Calculated properties

- 3C-silicon carbide, fluorine replacing carbon (F(C)), +2 charge state with 1 unpaired e⁻: r2SCAN meta-GGA d_NN(F–Si) 1.80 Å, fluorine–silicon separation for the 2nd through 4th closest neighboring silicon atoms 2.34 Å